{"compound": "costibite CoSbS", "space_group": "Pmn2₁", "system": "neutral sulfur on the cobalt site (S(Co)), supercell size: 24 atoms", "method": "PBE", "DOS near EF (about ±0.4 eV) [states/eV per atom]": 0.295}
{"compound": "orthorhombic FeB₄", "system": "(010) surface, 7.9 Å thick film", "method": "r²SCAN", "remark": "doubtful", "work function [eV]": 5.71}
{"compound": "RuSc", "system": "(110)-cut slab, approximately 9 Å thick", "method": "LDA+SOC", "DOS near EF (about ±0.2 eV) [states/eV per atom]": 0.963}
{"compound": "bcc Fe", "space_group": "Im-3m", "method": "r²SCAN", "bulk modulus [GPa]": 177, "measured": "bulk modulus = 167 GPa (298 K)"}